r²SCAN+rVV10 run on bare rutile-phase SnO2(110) slab, reaction Sn* + 4 CH3OH(g) → Sn vacancy holding 4 H + Sn(OCH3)4(g) at a top Sn atom (originally bonded to 5 O), 1.29 nm² cell (remark: this method missed its lab check on which materials etch; sensitive to the slab's thickness) finished: overall reaction energy per atom removed = -0.37 eV
r²SCAN+rVV10 run on bulk ZnO [P63mc], etch reaction ZnO(s) + 2 HCl(g) + N2H4(g) → ZnCl2(N2H4)(g) + H2O(g) finished: overall reaction energy per atom removed = -0.96 eV
r²SCAN+rVV10 run on MgCl2 (bulk) [R-3m], etch reaction MgCl2(s) + 2 HCOOH(g) → Mg(HCOO)2(g) + 2 HCl(g) finished: overall reaction energy per atom removed = 2.23 eV
HSE06-D3(BJ)//r²SCAN+rVV10 run on a-HfO2 with 6.7 F/nm², reaction Hf* + 4 F* + 2 NH3(g) → Hf vacancy + HfF4(NH3)2(g) at a top Hf atom (originally bonded to 5 F and 1 O), 1.19 nm² cell (remark: not checked against measurements; one patch of a glass that a learned potential made; the surface is metastable, as it has a lower form) finished: overall reaction energy per atom removed = 2.08 eV
rev-vdW-DF2//r²SCAN+rVV10 run on CoCl2(10-14), reaction Co* + 2 Cl* + 2 NH3(g) → Co vacancy + CoCl2(NH3)2(g) at a top Co atom (originally bonded to 5 Cl), 1.49 nm² cell (remark: not checked against measurements; another spin state is close in energy) finished: overall reaction energy per atom removed = 0.08 eV
rev-vdW-DF2//r²SCAN+rVV10 run on LaF3 (bulk) [P-3c1], etch reaction LaF3(s) + CO(g) → LaF3(CO)(g) (remark: only r2SCAN+rVV10 has a lab check's verdict) finished: overall reaction energy per atom removed = 3.61 eV
r²SCAN+rVV10 run on Al2O3 (bulk) [R-3c], etch reaction 1/2 Al2O3(s) + 3 Hdmae(g) → Al(dmae)3(g) + 1.5 H2O(g) (dmae = 2-dimethylaminoethoxide) finished: overall reaction energy per atom removed = 0.67 eV
ωB97M-V//r²SCAN+rVV10 run on β-phase ZrF4(100) with a single added ZrF4 unit, reaction Zr* + 4 F* + Hhfac(g) → ZrF3(hfac)(g) + HF(g) at the added Zr atom (originally bonded to 6 F), 1.54 nm² cell (remark: r2SCAN+rVV10 missed its lab check on which materials etch) finished: overall reaction energy per atom removed = 1.92 eV
RPBE//r²SCAN+rVV10 run on 5-coordinated surface site of ScF3 (100), reaction Sc* + 3 F* + PMe3(g) → Sc vacancy + ScF3(PMe3)(g) at a top Sc atom (originally bonded to 5 F), 1.62 nm² cell (remark: not checked against measurements; the vacancy's form may be peculiar to r2SCAN+rVV10) finished: overall reaction energy per atom removed = 3.57 eV
r²SCAN+rVV10 run on amorphous-state AlOF, reaction Al* + 3 F* + Ga(NMe2)3(g) → Al vacancy + AlF2(NMe2)(g) + GaF(NMe2)2(g) at a top Al atom (originally bonded to 4 F and 2 O), in a rebuilt form of the surface, 1.39 nm² cell (remark: this method missed its lab check on which materials etch; one site of one small amorphous model) finished: overall reaction energy per atom removed = 5.74 eV
HSE06-D3(BJ)//r²SCAN+rVV10 run on δ-ZnCl2(100), reaction Zn* + 2 Cl* + HCOOH(g) → Zn vacancy + ZnCl(HCOO)(g) + HCl(g) at a top Zn atom (originally bonded to 4 Cl), 1.82 nm² cell (remark: r2SCAN+rVV10 missed its lab check on which materials etch) finished: overall reaction energy per atom removed = 3.14 eV
HSE06-D3(BJ)//r²SCAN+rVV10 run on NiF2(110), reaction Ni* + 2 F* + 2 Hacac(g) → Ni vacancy + Ni(acac)2(g) + 2 HF(g) at a top Ni atom (originally bonded to 5 F), 1.20 nm² cell (remark: r2SCAN+rVV10 missed its lab check on which materials etch; another spin state is close in energy) finished: overall reaction energy per atom removed = 3.65 eV
r²SCAN+rVV10 run on α-AlF3(11-20) surface, reaction Al* + 3 F* + SiH4(g) → Al vacancy + AlHF2(g) + SiH3F(g) at a top Al atom (originally bonded to 5 F), 1.39 nm² cell (remark: this method missed its lab check on which materials etch) finished: overall reaction energy per atom removed = 4.75 eV
ωB97M-V//r²SCAN+rVV10 run on fluorinated β-Ga2O3(010) with 11.6×10¹⁴ F/cm², reaction Ga* + 3 F* + 3 HCOOH(g) → Ga vacancy + Ga(HCOO)3(g) + 3 HF(g) at a top Ga atom (originally bonded to 3 F and 2 O), 1.37 nm² cell (remark: r2SCAN+rVV10 missed its lab check on which materials etch; the surface is metastable, as it has a lower form) finished: overall reaction energy per atom removed = 4.25 eV
ωB97M-V//r²SCAN+rVV10 run on GaF3(01-12) at its fivefold site, reaction Ga* + 3 F* + CH4(g) → Ga vacancy + GaF2(CH3)(g) + HF(g) at a top Ga atom (originally bonded to 5 F), 2.01 nm² cell (remark: r2SCAN+rVV10 missed its lab check on which materials etch) finished: overall reaction energy per atom removed = 5.03 eV
HSE06-D3(BJ)//r²SCAN+rVV10 run on amorphous-state HfF4, reaction Hf* + 4 F* + 2 CO(g) → Hf vacancy + HfF4(CO)2(g) at a top Hf atom (originally bonded to 6 F), 1.39 nm² cell (remark: not checked against measurements; one site of one small amorphous model) finished: overall reaction energy per atom removed = 2.18 eV